First-principles data

Q: What does ωB97M-V/SMD//B3LYP-D4 with no outer waters give for the aqueous conversion of [Al(C4H4O4)(H2O)5]⁺ (octahedral, singlet, ligand bound by 1 carboxyl O) to [Al(C4H5O4)(OH)(H2O)4]⁺ (octahedral, singlet, ligand bound by 1 carboxyl O, protonated at carboxyl O) (balanced by liquid water; ligand, in any protonation state: succinate) (remark: not checked against measurements)?
A: The ΔG⦵ at 25 °C is 6.4 kJ/mol.

Q: What does PBE0-D3(BJ)/SMD//B3LYP-D4 with no outer waters give for the aqueous conversion of [Zr(HPO4)(OH)2(H2O)3] (pentagonal bipyramidal, singlet, ligand bound by 2 phosphoryl O, protonated at phosphoryl O) to [Zr(H2PO4)(OH)3(H2O)2] (octahedral, singlet, ligand bound by 1 phosphoryl O, protonated at phosphoryl O ×2) (balanced by liquid water; ligand, in any protonation state: phosphate) (remark: not checked against measurements)?
A: The ΔG⦵ at 25 °C is -6.2 kJ/mol.